First-principles data

compound	case	method	remark	result
Al(CH3CH(CH2)CH3)(CH3)* → Al(CH3CH(CH2)CH3)* + CH3* on the Al-terminated Al3Ta(110) surface	-	rev-vdW-DF2	this method missed its lab check; no saddle, as the path falls straight to the products; the top lies below the separated reactants or products	forward barrier on the proposed reaction coordinate, measured from the adsorbed reactant 0.15 eV
CH3CH2CH2CH3 adsorbed on Ru/Si-terminated CsCl-type RuSi(110)	-	RPBE//rev-vdW-DF2	the same calculation in rev-vdW-DF2 missed its lab check	E_ads (negative if bound) 0.33 eV; ΔEf [CH4(g)/H2(g) reference] 2.71 eV
isolated slab with 5 metal-atom layers built from bulk antipolar Pbca HfO2 in the (100) orientation	indexed on a 10.0 × 5.2 × 5.0 Å cell, bare	r2SCAN+rVV10	not checked against measurements	interplanar spacing of cation planes 1 and 2, indexed from the surface with the higher vacuum energy level 2.248 Å; interplanar spacing of cation planes 2 and 3, indexed from the surface with the higher vacuum energy level 2.693 Å; interplanar spacing of cation planes 3 and 4, indexed from the surface with the higher vacuum energy level 2.275 Å; interplanar spacing of cation planes 4 and 5, indexed from the surface with the higher vacuum energy level 2.827 Å
tetragonal HfO2:Ce (P42/nmc, Ce at 6.25% of cations)	clamped to the polar phase's (111) plane at +3% biaxial strain, in its own lowest orientation, one quasi-random Hf30Ce2O64 cell	r2SCAN+rVV10	this method missed its lab check; the tetragonal cell is distorted, and is tetragonal only on average	relative energy (polar Pca2_1 film = 0) 6.0 meV per formula unit